Calculated properties

Formula; Space group; Method; Result
orthorhombic nickel arsenide Ni₃As; Cmcm; r²SCAN; "ε″ (interband, 3 eV) 11; ε″ (interband, 5 eV) 5.6"
orthorhombic lithium manganese hydride Li₂MnH₅; Pmn2₁; r²SCAN; total magnetic moment per atom 0.00 Bohr magnetons per atom
monoclinic Zn₈Ga₂Al intermetallic; C2/m; r²SCAN; "lightness in the CIE L*a*b* color space 90; CIE a* 1; CIELAB b* -2; chroma C* 2"
kesterite Cu2ZnGeS4; I-4; r²SCAN; "average volume of copper atoms by Bader partitioning 13.7 Å^3; average volume of zinc atoms by Bader partitioning 12.9 Å^3; average volume of germanium atoms by Bader partitioning 13.3 Å^3; average volume of sulfur atoms by Bader partitioning 23.6 Å^3"